Calculated properties

C on Si's site near the interface of SiO2 on the polar faces of 4H-SiC, 0.8 Å into the 4H-SiC from interface 1, the Si face, (0001), of 4H-SiC against SiO2 by TASK (remark: one site in one model; the same calculation in HSE06 missed its lab check) => E(0/-2) − EV in terms of the 4H-SiC valence band edge 2.56 eV